Calculated properties

Ni at the coincidence interface of Ru(0001) with TiN(001), one solute atom per 1.01 nm², matched at 16:11 surface cells, rotated by 4.3°, TiN strained by 3.1% and -0.2% | PBEsol (remark: not checked against measurements; an idealized interface, with no sites tried inside the TiN) | lowest segregation energy, referenced to a substitutional site in bulk Ru (negative values favour segregation) -1.26 eV
rutile SnO2 (P42/mnm), Hg on Sn's site, net spin 1 μB at charge +1 and 2 μB at charge 0 | r2SCAN (remark: one charge would lose its carrier to a band; such energies were too low in their lab check) | vertical emission energy for radiative electron capture at charge state +1 1.04 eV | E_opt (vertical), hole photoionization to the valence band from charge +1 0.74 eV
wurtzite gallium mononitride (P63mc), complex formed by a substitutional Fe impurity at the Ga site and a substitutional As impurity at the N site, charge +2, spin 5/2, about Cs symmetry, nucleus: Ga with 4 N at 1.93 to 1.96 Å, 3.27 Å from the atom with the most spin, mean of 4 alike | r2SCAN on HSE06 geometries (remark: a state with opposed spins is lower; not HSE06's ground state; not a gapped ground state in this method) | nuclear quadrupole coupling constant (NQCC) of gallium-69 -7.65 MHz | ∫(ρ↑ − ρ↓) dV over the atom's Voronoi cell 0.011 electrons
wurtzite aluminium nitride (P63mc), complex formed by a substitutional Si impurity at the Al site and a substitutional B impurity at the Al site, charge -1, C1 symmetry, local vibrational mode: the 3rd highest of 4, mostly of atoms other than the defect's Si and B, in a phonon gap | PBEsol at r2SCAN's lattice (remark: its lab check passed, but had no case like this) | mode frequency (harmonic) 588 cm⁻¹
O_i defect in amorphous In-Ga-Zn oxide, cation ratio In:Ga:Zn = 3:2:1 | r2SCAN (remark: a learned potential made the glass; not checked against measurements; it may sooner change its charge at most sites; a lower hop is often missed) | standard deviation over sites of the lowest single-hop barrier (charge 0, the O-O bond passes to another pair of O) 0.25 eV
reaction CH3OH* → CH3* + OH* on Ir(111) precovered with 1.9 hfac per nm², 1.61 nm² cell, hfac: hexafluoroacetylacetonate | rev-vdW-DF2 (remark: not checked against measurements; the layer rearranges into a higher form than its reference, and a lower one may exist) | ΔE of reaction with adsorbates at infinite separation 0.26 eV
reaction of H3O⁺(aq) with the Y2O3 model cluster Y(OH)F(H2O)-OY(OH)2(H2O) that hydrolyzes the Y–O bond, 3 additional explicit water molecules, 1 M etchant, hydrolysis | PBE0-D3(BJ)/SMD//B3LYP-D4 (remark: this method missed its lab check; includes the metal's uptake of water; the metal may hold too few waters; forms with a further bridge, which can be much lower, were left out) | relative Gibbs energy of the pre-reactive complex (25 °C, separated reactants as zero) -114.9 kJ mol⁻¹ | ΔGTS relative to the free reactants for Y–O bond scission at 25 °C -74.6 kJ mol⁻¹ | ΔG of the product complex vs. separated reactants (25 °C) -91.4 kJ mol⁻¹
the reactant complex of the gas-phase ligand exchange Sc(Me-amd)Cp2 + BH3 → ScHCp2 + BH2N(C(CH3)(NCH3))(CH3), singlet; Me-amd: N,N'-dimethylacetamidinate | r2SCAN-D4//ωB97X-D3(BJ) (remark: not checked against measurements) | enthalpy relative to the separated reactants at 298 K -99.4 kJ mol⁻¹